| Formula | Space group | System | Method | Remark | Result |
|---|---|---|---|---|---|
| RhSi | Pnma, orthorhombic | Si-site Y | optB86b-vdW on r2SCAN geometries | not checked against measurements | solution energy (against bulk Y and bulk Si) 1.72 eV |
| first intermediate in the aqueous cleavage of the Si-N bond of SiCl(OH)2-NHSiH3 (a cluster model of nitride with leftover Cl) by two HF | - | 3 further explicit waters, etchant at 1 mol/L, its parts already together, associative path; at this point: adduct | B3LYP-D4/C-PCM | - | Si-N distance (bond to the leaving group) 1.710 Å; Si-F distance (new bond) 1.714 Å; angle between the new bond and the bond to the leaving group 92 degrees |
| (101) surface of α-cristobalite SiO$_2$ with 4.9 Q³ silanols/nm² | - | band of the symmetric W-F stretch of F bonded to W (one mode per cell) at the reacting site after the step O-SiMe3* + WF6 → O-WF5* + SiMe3F (earlier: SiMe3(NMe2) binds at O-H and loses NMe2 as HNMe2), cell area 1.6 nm² | r2SCAN+rVV10 | the product may have lower forms | mean length of the stretching bonds 1.847 Å; Cartesian force constant between the bond's two atoms (along the bond) 26.5 eV/Å² |
| S-for-Al substitution at the Σ5 (310)[001] symmetric tilt grain boundary in IrAl of CsCl type | - | 0.85 nm² per solute atom | RPBE | not checked against measurements; the solute relaxes over 1 Å off that site | segregation energy from a substitutional site in bulk IrAl (negative if bound) (most stable site) -2.05 eV |
| wurtzite AlN | - | Al-site B next to Al-site Y, charge -1, Cs symmetry, local vibrational mode: the 2nd highest of 3, mostly of atoms other than the defect's B, in a phonon gap | RPBE at r2SCAN's lattice | its lab check passed, but had no case like this | harmonic wavenumber 602 cm-1 |
| NbAl$_3$ | I4/mmm, tetragonal | diffusion of interstitial S, highest-D direction, near-isotropic, exposed to H$_2$S and H$_2$ each at 1 bar, Henrian behavior and no compound precipitation assumed | PBEsol + harmonic transition-state theory on rescaled r2SCAN geometries and vibrations | not checked against measurements; reaching this path from the most stable site may cost more | log10 of the permeability in atoms/(m s) (100 °C) -43.7; log10 of the permeability in atoms/(m s) (400 °C) -15.4; log10 of the permeability in atoms/(m s) (800 °C) -1.9 |
| gaseous RhMe2 | - | name: dimethylrhodium | binary-encounter-Bethe (BEB) theory on G0W0 levels//ωB97X-D3(BJ) | not checked against measurements | electron-impact ionization rate coefficient (Maxwellian electrons, kT = 2 eV) 8.7e-16 m³/s; electron-impact ionization rate coefficient (Maxwellian electrons, kT = 3 eV) 5.4e-15 m³/s; electron-impact ionization rate coefficient (Maxwellian electrons, kT = 5 eV) 2.8e-14 m³/s; electron-impact ionization rate coefficient (Maxwellian electrons, kT = 10 eV) 1.2e-13 m³/s |
| reaction Hf(N(CH3)2)Cp(NH)* + H* → HfCp(NH)* + HN(CH3)2* on Hf/N-terminated HfN(100) | - | - | harmonic transition-state theory on optB88-vdW//rev-vdW-DF2 | the same calculation in rev-vdW-DF2 missed its lab check on barriers; a lower minimum lies just before the saddle | log10 of the forward rate constant in s⁻¹ (200 °C, per site at unit coverages) -7.8; log10 of the forward rate constant in s⁻¹ (300 °C, per site at unit coverages) -4.1; log10 of the forward rate constant in s⁻¹ (400 °C, per site at unit coverages) -1.5 |
| amorphous GaZnO_x (Ga/Zn = 1/1) | - | Zn atom (with a share of the trapped electrons; neighbours O at 1.95, 2.09 and 2.14 Å; H at 2.18 Å; nearest metal Ga at 2.47 Å; 2.08 Å from the defect) at an O vacancy holding one H (charge -1; as H on metal; the missing O was bonded to 2 Ga and 1 Zn; nearest metals Ga at 1.9 Å, Zn at 2.1 Å, Ga at 2.6 Å, Zn at 3.0 Å and Zn at 3.1 Å) | HSE06 on r2SCAN geometries | such values missed their lab check; a learned potential made the glass; metals trap two of the electrons | quadrupole coupling C_Q of ⁶⁷Zn 39.3 MHz; field-gradient asymmetry η 0.70 |
| bare Ru(0001) | - | C atom (bonded to H and 2 C, and to Ru of the surface; C-C 1.44 to 1.46 Å, C-surface Ru 2.24 Å) of intact adsorbed Ru(acac)3, coverage 0.63 per nm² | PBEsol ΔSCF on r2SCAN+rVV10 geometries | not checked against measurements; partly dissociated, with a bond stretched by over 18% | core-level C 1s binding-energy shift (relative to C bonded to 4 H in gaseous CH4, after adding the adsorbate-free surface's work function) -1.29 eV |
| tetragonal SrTiO$_3$ | - | Ti-site Mg next to H in an interstitial position, q = -1 | DFT (r2SCAN) | - | Bader charge of Ti (one atom 3.3 Å from the defect's centre) 2.27 e; Bader charge of O (one atom 3.3 Å from the defect's centre) -1.32 e; Bader charge of O (mean over 2 atoms 3.7 Å from the defect's centre) -1.31 e; Bader charge of Ti (mean over 2 atoms 3.9 Å from the defect's centre) 2.27 e; Bader charge of Sr (mean over 2 atoms 4.1 Å from the defect's centre) 1.62 e; Bader charge of Ti (one atom 4.3 Å from the defect's centre) 2.28 e |
| monoclinic ZrO$_2$ | - | Zr-site Nb next to Zr-site Sr, charge 0, spin 1/2, about C1 symmetry, nucleus: Nb with 7 O at 1.83 to 2.30 Å, part of the defect, 3.92 Å from the atom with the most spin | DD-PBE0 on HSE06 geometries | not checked against measurements; this charge is never the stable one; the sign means little, as η is near 1 | quadrupole coupling eQVzz/h of ⁹³Nb 85.1 MHz |